Calculated properties

(101)-oriented α-cristobalite SiO2 with a single-silanol surface concentration of 4.9 × 10¹⁴ cm⁻², C atom (in C3H7Cl3MoO; bonded to 3 H and C; one of 2 alike) of the adsorbed product of the step O-MoCl4* + iPrOH → O-MoCl3(OiPr)* + HCl (earlier: MoCl5 binds at O-H and loses Cl as HCl), adsorbate coverage of 0.61 per nm² by r2SCAN+rVV10 (remark: the product may have lower forms) => C–H bond length 1.09 Å, bond length d(C-C) 1.52 Å, height z (z = 0 at the top heavy atom of the adsorbate-free surface) 2.7 Å